{"compound": "Gd3Lu13O24", "space_group": "C2", "method": "hybrid DFT (HSE06)", "electronic permittivity": 3.66, "refractive index": 1.91, "birefringence": 0.002, "reflectance below the gap": 0.098, "electronic polarisability [Å³ per formula unit]": 63.8}
{"compound": "Ca3Sc2Ge3O12", "space_group": "Ia-3d", "method": "hybrid DFT (HSE06)", "electronic permittivity": 3.35, "refractive index": 1.83, "birefringence": 0.000, "reflectance below the gap": 0.086, "electronic polarisability [Å³ per formula unit]": 25.7}
{"compound": "B2BaO6Zr", "space_group": "R-3c", "method": "hybrid DFT (HSE06)", "electronic permittivity": 3.13, "refractive index": 1.77, "birefringence": 0.134, "reflectance below the gap": 0.077, "electronic polarisability [Å³ per formula unit]": 13.0}
{"compound": "tetragonal F2Pd", "method": "hybrid DFT (HSE06)", "electronic permittivity": 3.30, "refractive index": 1.82, "birefringence": 0.005, "reflectance below the gap": 0.084, "electronic polarisability [Å³ per formula unit]": 4.36}
{"compound": "Ca3P4Si2", "space_group": "P21/c", "method": "hybrid DFT (HSE06)", "electronic permittivity": 8.07, "refractive index": 2.84, "birefringence": 0.182, "reflectance below the gap": 0.230, "electronic polarisability [Å³ per formula unit]": 33.0}
{"compound": "C12H18Mn3N4O18", "space_group": "P-1", "method": "hybrid DFT (HSE06)", "electronic permittivity": 2.76, "refractive index": 1.66, "birefringence": 0.284, "reflectance below the gap": 0.062, "electronic polarisability [Å³ per formula unit]": 44.4}
{"compound": "NH4VO(PO4)·H2O", "space_group": "P21", "method": "r2SCAN+U+rVV10 and HSE06", "electronic permittivity": 2.71, "ionic permittivity": 3.35, "refractive index": 1.65, "birefringence": 0.099, "reflectance below the gap": 0.060, "electronic polarisability [Å³ per formula unit]": 11.7}
{"compound": "SbAsO4", "space_group": "P21/m", "method": "hybrid DFT (HSE06)", "electronic permittivity": 3.73, "refractive index": 1.93, "birefringence": 0.226, "reflectance below the gap": 0.101, "electronic polarisability [Å³ per formula unit]": 9.97}
{"compound": "BiFS", "space_group": "Pnma", "method": "r2SCAN and r2SCAN+rVV10", "electronic permittivity": 8.06, "ionic permittivity": 96.6, "refractive index": 2.84, "birefringence": 0.201, "reflectance below the gap": 0.229, "electronic polarisability [Å³ per formula unit]": 9.38}
{"compound": "H6Mg2Ru", "space_group": "Fm-3m", "method": "hybrid DFT (HSE06)", "electronic permittivity": 4.75, "refractive index": 2.18, "birefringence": 0.000, "reflectance below the gap": 0.137, "electronic polarisability [Å³ per formula unit]": 9.55}
{"compound": "CsN7P4", "space_group": "Pnma", "method": "DFT (r2SCAN)", "electronic permittivity": 4.10, "ionic permittivity": 4.20, "refractive index": 2.02, "birefringence": 0.028, "reflectance below the gap": 0.115, "electronic polarisability [Å³ per formula unit]": 17.9}
{"compound": "BiO8SbSc2", "space_group": "Cmmm", "method": "DFT (r2SCAN)", "electronic permittivity": 4.78, "ionic permittivity": 10.5, "refractive index": 2.19, "birefringence": 0.214, "reflectance below the gap": 0.139, "electronic polarisability [Å³ per formula unit]": 19.7}
{"compound": "SiO2", "space_group": "C2/m", "lab value": "SiO2 (amorphous): electronic permittivity = 2.25; SiO2 (amorphous, fused quartz): refractive index = 1.47 (approximate); SiO2 (quartz, P3121): size of the birefringence = 0.009 (approximate value)", "method": "hybrid DFT (HSE06)", "electronic permittivity": 1.85, "refractive index": 1.36, "birefringence": 0.018, "reflectance below the gap": 0.023, "electronic polarisability [Å³ per formula unit]": 2.98}
{"compound": "Al4CaS7", "space_group": "Pmn21", "method": "hybrid DFT (HSE06)", "electronic permittivity": 4.06, "refractive index": 2.01, "birefringence": 0.035, "reflectance below the gap": 0.113, "electronic polarisability [Å³ per formula unit]": 34.6}
{"compound": "Cd2MgTe4Zn", "space_group": "I-4", "method": "r2SCAN and r2SCAN+rVV10", "electronic permittivity": 6.81, "ionic permittivity": 2.74, "refractive index": 2.61, "birefringence": 0.016, "reflectance below the gap": 0.199, "electronic polarisability [Å³ per formula unit]": 41.0}
{"compound": "O6SbTiY", "space_group": "P312", "method": "DFT (r2SCAN)", "electronic permittivity": 4.29, "ionic permittivity": 15.7, "refractive index": 2.07, "birefringence": 0.213, "reflectance below the gap": 0.122, "electronic polarisability [Å³ per formula unit]": 14.1}
{"compound": "BS2F3", "space_group": "C2/c", "method": "r2SCAN and r2SCAN+rVV10", "remark": "has imaginary modes", "electronic permittivity": 3.05, "refractive index": 1.75, "birefringence": 0.703, "reflectance below the gap": 0.074, "electronic polarisability [Å³ per formula unit]": 10.5, "highest polar longitudinal frequency [cm-1]": 1513}
{"compound": "Dy2Mo2O7", "space_group": "I41/a", "method": "hybrid DFT (HSE06)", "electronic permittivity": 5.86, "refractive index": 2.42, "birefringence": 0.010, "reflectance below the gap": 0.172, "electronic polarisability [Å³ per formula unit]": 20.1}
{"compound": "C8H10CoN4O6S2", "space_group": "P-1", "method": "hybrid DFT (HSE06)", "electronic permittivity": 3.26, "refractive index": 1.80, "birefringence": 0.424, "reflectance below the gap": 0.082, "electronic polarisability [Å³ per formula unit]": 30.8}
{"compound": "BPSe4", "space_group": "I-4", "method": "hybrid DFT (HSE06)", "electronic permittivity": 6.63, "refractive index": 2.57, "birefringence": 0.018, "reflectance below the gap": 0.194, "electronic polarisability [Å³ per formula unit]": 21.7}
{"compound": "O9Pb3TiZr2", "space_group": "Cm", "method": "DFT (r2SCAN)", "electronic permittivity": 5.65, "ionic permittivity": 51.4, "refractive index": 2.38, "birefringence": 0.108, "reflectance below the gap": 0.166, "electronic polarisability [Å³ per formula unit]": 30.7}
{"compound": "Ba2MnTe3", "space_group": "Pnma", "method": "r2SCAN+rVV10 and HSE06", "electronic permittivity": 6.07, "ionic permittivity": 5.23, "refractive index": 2.46, "birefringence": 0.020, "reflectance below the gap": 0.179, "electronic polarisability [Å³ per formula unit]": 32.7}
{"compound": "Ba3CrO6", "space_group": "Cmc21", "method": "DFT (r2SCAN)", "electronic permittivity": 3.99, "ionic permittivity": 7.24, "refractive index": 2.00, "birefringence": 0.233, "reflectance below the gap": 0.111, "electronic polarisability [Å³ per formula unit]": 24.1}
{"compound": "fresnoite-type O8Rb2V3", "method": "hybrid DFT (HSE06)", "electronic permittivity": 3.10, "refractive index": 1.76, "birefringence": 0.198, "reflectance below the gap": 0.076, "electronic polarisability [Å³ per formula unit]": 21.9}